an optimally tuned hybrid (PBE-based) gives PbCu$_2$SiS$_4$ (P3$_2$21) a tuned short-range Fock exchange fraction α of 26.6 % and a spread Ω of the Wannier function used in the optimal tuning of 0.75 Å².
r2SCAN predicts that ZrNi$_4$As$_2$ (P4$_2$/mnm) has a ρ of 8.58 g/cm3, an E$_{compound}$ − E$_{competing}$ phases of -14 meV per atom, a crystal binding energy relative to isolated atoms of 4.86 eV per atom and a DOS(E$_F$) of 0.74 per eV per atom.
r²SCAN+rVV10 gives the (0001) facet of AlGeTe$_3$ (P$\bar{3}$1m) an E$_{surf}$ of 0.13 J m⁻².
r²SCAN+rVV10 predicts that YAgS2 (R3m) has a heat of formation of -1.52 eV per atom.
HSE06 predicts that SiCH4Br (Pbca, No. 61) has a mean atomic volume of 18.0 Å³/atom.
r²SCAN+rVV10 predicts that the (0001) facet of Hf$_5$NiPb$_3$ (P6$_3$/mcm) (spin polarization neglected) has an E$_{surf}$ of 1.59 J m⁻².
r2SCAN predicts that CaNi$_2$Si$_2$ (I4/mmm) has a shear modulus μ of 63 GPa and a modulus of elasticity of 159 GPa.
r²SCAN+rVV10 predicts that SrGaAlSe4 (P4/nbm, No. 125) has a ρ of 4.48 g/cm3, an E$_{compound}$ − E$_{competing}$ phases of 8 meV per atom and a crystal binding energy relative to isolated atoms of 4.13 eV per atom.
r2SCAN predicts that TlHgSe (P21/c) has a mean atomic volume of 31.5 Å³/atom.
r²SCAN0 predicts that Sr$_{23}$MgHf$_4$O$_{32}$ (Amm2) has a mean atomic volume of 17.0 Å³/atom.
r2SCAN gives Ba4Ir2O9 (P-62m) a heat of formation of -2.07 eV per atom.
r2SCAN gives Tl$_2$Ba$_3$O$_6$ (I4/mmm) a mean atomic volume of 18.4 Å³/atom.
r²SCAN, with a core hole gives Ti$_5$Ir$_3$ (P4/mmm) (element: Ir) a mean Ir 4f7/2 core-level binding energy from core-hole calculations of 60.76 eV and a range of Ir 4f7/2 core-level binding energies across sites of 0.04 eV.
r2SCAN predicts that the (01$\bar{1}$8) facet of Ti$_5$Sn$_2$N$_3$ (R$\bar{3}$m) has a work function φ of 3.46 eV.
r²SCAN+U+rVV10 gives the (100) facet of tetragonal Sr$_2$NiWO$_6$ (remark: about 0.9 eV less on a face of like energy) a semilocal EA of 3.01 eV and an IE (semilocal DFT) of 6.47 eV.
r²SCAN+rVV10 gives CsKGeS$_2$ (P$\bar{1}$) a mean atomic volume of 33.2 Å³/atom.
PBEsol predicts that Mg$_3$Ti$_9$O$_{20}$ (Cm) (remark: the magnetic order is undecided) has a maximum local magnetic moment of 0.25 μB, a net magnetization of 0.03 T, a magnitude of the spin polarization at the Fermi level of 42 % and a FM stabilisation energy against the most favourable competing order of 1 meV per magnetic atom.
DD-r²SCANH with spin-orbit coupling predicts that GaAl$_3$N$_4$ (Pm) has a DD-r2SCANH minimum direct gap minus fundamental gap of 0.00 eV.
r2SCAN predicts that CaAgAsO$_4$ (Cmcm) has a ρ of 4.91 g/cm3, an E$_{compound}$ − E$_{competing}$ phases of -5 meV per atom and a crystal binding energy relative to isolated atoms of 4.58 eV per atom.
r2SCAN gives ZnMoN2 (P63mc) a bulk modulus of 256 GPa.
r2SCAN predicts that the (10-10) surface of Zr7Pt3 (P63mc) has a work function φ of 3.52 eV.
r²SCAN+rVV10 gives CsAlO2 (Fd-3m) a splitting between the lowest and next conduction bands at the conduction band minimum of 1.17 eV, a closest approach in energy of the top valence band to the next lower band around the VBM of 0.00 eV, a hole effective mass in the lightest direction of 1.95 m₀, a maximum eigenvalue of the hole effective-mass tensor of 1.95 m₀, a depth of the highest opposite-spin valence state below the valence band maximum of 0.00 eV and a vertical energy spacing from the valence band edge to the next band below of 0.79 eV.
r2SCAN gives RbNaS (P4/nmm) a magnetic moment of 0.00 μ_B/atom.
r2SCAN predicts that Rb$_2$Pt(BrO$_3$)$_6$ (R$\bar{3}$) has a mean atomic volume of 16.1 Å³/atom.